Within PBEsol+D3, a sheet of Ga2TeSe [P-3m1] (2 layers) is found to have an E_vac − E_CBM of 4.25 eV.
A two-dimensional (2D) nanosheet of BiSbTe₃ [#11] (1-layer slab) was studied in HSE06@PBE, where its E_vac − E_CBM equals 4.01 eV.
The (100) surface of Cs2SnBrCl5 [I4mm] (3.7 Å film) was studied in DFT (r2SCAN), where its E_vac − E_CBM equals 3.84 eV.
A two-dimensional (2D) nanosheet of CdCl₂ (cadmium dichloride) [#166] (number of layers: 4) was studied in DFT (r2SCAN), where its E_vac − E_CBM equals 4.14 eV.
Within hybrid DFT (HSE06), a sheet of SnGeSb4Se8 is found to have an E_vac − E_CBM of 4.67 eV.
A slab model of the (010) surface of InI (indium monoiodide) (ca. 12 Å thick, outermost indium exchanged for sodium) was studied in DFT (PBE), where its E_vac − E_CBM equals 2.83 eV.
Within DFT (LDA), a BeZn₂S₃(11-20) slab [#156] (d_slab = 3.7 Å) is found to have an E_vac − E_CBM of 3.32 eV.
A two-dimensional (2D) nanosheet of HfSSe [#12] (number of layers: 2) was studied in PBE+D3(BJ), where its E_vac − E_CBM equals 5.17 eV.
an ordered AlP₀.₅Sb₀.₅(11-20) slab [#156] (d_slab = 8.2 Å) was studied in HSE06@PBE, where its E_vac − E_CBM equals 3.59 eV.
Within DFT (r2SCAN), a (100)-oriented surface of ScPO₄ (scandium(III) phosphate) [#82] (d_slab = 8.6 Å) is found to have an E_vac − E_CBM of 3.84 eV.
Within DFT (PBEsol), a (111)-oriented surface of vacancy-ordered double perovskite rubidium hexabromostannate(IV) [#225] (d_slab = 12.3 Å) is found to have an E_vac − E_CBM of 4.93 eV.
Within DFT (LDA), a sheet of SnSSe [P3m1] (1 layer) (remark: doubtful) is found to have an E_vac − E_CBM of 5.42 eV.